Calculated properties

Q: What does PBE give for Ru$_{2}$PtCuAl$_{2}$ (#123)?
A: The E$_{f}$ is -0.41 eV/atom.

Q: What does PET-MAD-S 1.6 (machine-learned potential) give for 413 MAX phase Ti$_{4}$AlN$_{3}$ (-1% biaxial strain in the (0001) plane)?
A: The minimum optical phonon frequency ω$_{min}$ at the Γ point (imaginary modes negative) is 69.93 cm⁻¹.

Q: What does PBE+D3(BJ) give for W3MoS7Se (P3m1)?
A: The cell volume per atom is 17.7 Å³ per atom.

Task: estimate the CHGNet 0.3.0 (machine-learned potential) result for V2RuFe (P4/mmm) (+1.6% biaxial strain in the (100) plane).
Answer: elastic strain energy 2.183 meV/atom and average in-plane stress (σ$_{xx}$ + σ$_{yy}$)/2 (tensile > 0) 1.624 GPa

Q: What does PBE give for NbSiC$_{2}$ (#160) (+4.5% shear strain between [1-100] and [11-20])?
A: The density of electronic states g(E) within roughly 0.2 eV on either side of the Fermi level is 0.469 states/eV per atom, the average electron speed at the Fermi level is 3.317 10⁵ m/s, the elastic strain energy is 9.821 meV/atom and the τ$_{shear}$ is 5.621 GPa.

Q: What does r2SCAN give for Ba$_{3}$Sn$_{2}$O$_{7}$ (#139)?
A: The cell volume per atom is 15.5 Å³ per atom.

Task: estimate the PBEsol result for CsRb$_{3}$H$_{4}$ (#221) (+1.5% uniaxial strain along [110]).
Answer: crystallographic density D$_{x}$ 2.952 g/cm³, mean nearest-neighbor separation 3.012 Å, smallest first-neighbour distance of rubidium 3.012 Å, first-shell Rb bond distance (max.) 3.031 Å and mean lateral strain ε$_{lat}$ -0.351 %

Task: estimate the PBEsol result for TlBPAs (#160).
Answer: E$_{f}$ 0.35 eV/atom